First-principles data

DD-PBE0 on HSE06 geometries predicts that interstitial Ir in alpha-Al2O3 (space group R-3c) (charge -2, spin 1/2, about C1 symmetry, nucleus: O with 3 Al at 1.81 to 1.92 Å and 1 Ir at 2.31 Å, part of the defect, 2.31 Å from the atom with the most spin) (remark: a lower, rearranged state exists) has a ¹⁷O A_iso of -109 MHz, a ¹⁷O dipolar hyperfine coupling T (A∥ = a_iso + 2T) of -25.9 MHz, a quadrupolar coupling constant χ of oxygen-17 of -3.60 MHz and a site spin magnetisation (Voronoi-cell integration) of 0.153 electrons. PBEsol on HSE06 geometries predicts that the H_i-Al_Hf associate in o-hafnium oxide (space group Pca2_1, orthorhombic) (charge +1, spin 1/2, about C1 symmetry, nucleus: O with 2 Hf at 2.04 to 2.13 Å and 1 O at 2.29 Å, with the most spin) (remark: a lower, rearranged state exists; the electron may be partly the host's own) has a ¹⁷O A_iso of -23.3 MHz, a ¹⁷O dipolar hyperfine coupling T (A∥ = a_iso + 2T) of -76.0 MHz, a quadrupolar coupling constant χ of oxygen-17 of -7.79 MHz and a site spin magnetisation (Voronoi-cell integration) of 0.492 electrons. HSE06 gives a Ni_Zr center in monoclinic zirconia (space group P2_1/c, monoclinic) (charge -2, spin 1, about C1 symmetry, nucleus: O with 2 Zr at 1.97 to 2.09 Å and 1 Ni at 1.98 Å, 1.98 Å from the atom with the most spin) a ¹⁷O A_iso of -23.4 MHz, a ¹⁷O dipolar hyperfine coupling T (A∥ = a_iso + 2T) of -4.70 MHz, a quadrupolar coupling constant χ of oxygen-17 of -1.01 MHz, an EFG asymmetry (Vxx − Vyy)/Vzz of 0.42, a site spin magnetisation (Voronoi-cell integration) of 0.045 electrons and a s-orbital spin population in the atom's PAW sphere of 0.005 electrons. r²SCAN on HSE06 geometries gives B on Si's site next to interstitial Li in alpha-quartz SiO2 (space group P3221) (charge +1, spin 1/2, about C1 symmetry, nucleus: O with 2 Si at 1.60 to 1.63 Å, 2.51 Å from the atom with the most spin) (remark: in a test radical the isotropic part was over 25% off the all-electron value) a ¹⁷O A_iso of -8.65 MHz and a ¹⁷O dipolar hyperfine coupling T (A∥ = a_iso + 2T) of -16.7 MHz.